1. Ca2Pd3 (P4/mbm): r2SCAN+rVV10+SOC (remark: doubtful: it includes the strain energy of another functional's geometry) formation energy per atom -0.59 eV atom⁻¹
2. P1 Se4 Y1 (P-1): revPBE0 computed maximum gap around the Fermi energy 2.778 eV, computed E_gap (HOMO-LUMO) 2.778 eV
3. Ge3Si (Pmc21), (010) surface, 6.9 Å film, hydrogen-capped: HSE12 conduction band minimum below the vacuum level 3.02 eV
4. Rb2LiIrH6 (P-3m1): GGA-PBEsol formation energy per atom -0.47 eV atom⁻¹
5. H6 Mn1 Na1 Rb2 (P-3m1): r²SCAN net magnetic moment μ 0.20 Bohr magnetons per atom
6. C4 Nb3 Sc1 Y1 (Cm): HSE computed electronic band gap 0.00 eV
7. NbVMo3 (Cmcm), (001) surface, 4.4 Å film: r2SCAN+D3(BJ)-ATM computed electronic band gap 0.00 eV
8. Au3 In2 Sn1 (P21/m): HSE03 computed electronic band gap 0.00 eV
9. Hg3 Te4 Zn1 (R3m), (11-20) face, 9.1 Å thick film: r²SCAN γ_surf 0.15 J/m^2
10. Mg4In3 (P63/m): vdW-DF-C09 (remark: doubtful: it includes the strain energy of another functional's geometry) formation energy per atom -0.08 eV atom⁻¹
11. Au4 Pt1 (I4/m): r2SCAN+rVV10 electronic DOS in a window of about ±0.4 eV centered on the Fermi energy 0.325 states/eV per atom
12. Zr8C4O (P-4m2): LDA electronic DOS in a window of about ±0.4 eV centered on the Fermi energy 0.550 states/eV per atom
13. Hg1 Mg1 S2 (Cm), point defect Au_Mg (site 2 of 2), 1/8 substitution: HSE computed maximum gap around the Fermi energy 0.885 eV, computed E_gap (HOMO-LUMO) 0.885 eV, net spin magnetic moment per cell 1 μ_B, maximum site-projected spin moment 0.286 μ_B
14. Sr6RhGa2 (P-62m): GGA-PBEsol frequency of the lowest Γ-point optical mode (negative values denote imaginary frequencies) 47.25 1/cm
15. Mo1 Nb3 Ta1 (P-1), vanadium dopant on a Ta site, 1/6 substitution: BEEF-vdW (remark: doubtful: it includes the strain energy of another functional's geometry) substitutional energy 0.26 eV
16. O3 Se5 Zr5 (Cm): GGA-PBEsol electronic DOS in a window of about ±0.4 eV centered on the Fermi energy 0.305 states/eV per atom
17. Ag1 Cu3 Te4 Ti1 (I222): GGA-PBEsol average volume per atom 24.0 Å³ per atom
18. Ag3 Au3 Ga8 Sr2 (Immm): r²SCAN (remark: doubtful: it includes the strain energy of another functional's geometry) mixing energy relative to SrAg3Ga4 and SrAu3Ga4 in the P4/mmm structure -1.738 meV per atom
19. Sc5CuS8 (F-43m), neutral Cu-on-S antisite (next to 4 Sc), 28-atom cell: LDA computed maximum gap around the Fermi energy 0.963 eV, computed E_gap (HOMO-LUMO) 0.000 eV
20. In1 Sn1 Ti4 (P-6m2): GGA-PBEsol electronic DOS in a window of about ±0.4 eV centered on the Fermi energy 1.061 states/eV per atom
21. Ag3 Cu1 Ge2 Se8 Zn2 (C2): HSE (remark: doubtful: it includes the strain energy of another functional's geometry) mixing energy relative to Ag2ZnGeSe4 and Cu2ZnGeSe4 in the I-42m structure 7.929 meV per atom
22. MgNi4O8 (R-3m), Cl substituting for O (3-fold site), 1 in 16: r²SCAN (remark: not the ground state) lattice constant a 5.717 Å, c-axis length 14.56 Å, average of the 3 shortest interatomic distances from the doping site 2.305 Å, volume change per atom 2.177 %
23. NaReF6 (Fm-3m): GGA-PBEsol average volume per atom 18.3 Å³ per atom
24. Au2 La2 Ni3 Pd2 (Fmm2): r²SCAN average volume per atom 17.7 Å³ per atom